DFT results

Formula & Case & Functional & Remark & Mean N-H bond length within the group (before the kick) [Å] & H-Cl distance at its nearest contact with the surface (before the kick) [Å] & Total Bader charge of the group before recoil [e] & net atomic charge from Bader analysis of the N atom about to be kicked [e] \\
\hline
rearranged form of amorphous Si3N4 with NH2 and NH, then modified (added HCl: 5.2 per nm²) & recoil ejection of NH4 from the surface, kick along the outward normal to the group NH4 as a whole, which has no covalent bonds to the surface and whose N lies 1.01 Å below the highest atom, 1.16 nm² cell at 0 K & r²SCAN & a learned potential made the glass & 1.05 & 1.92 & 0.76 & -1.31 \\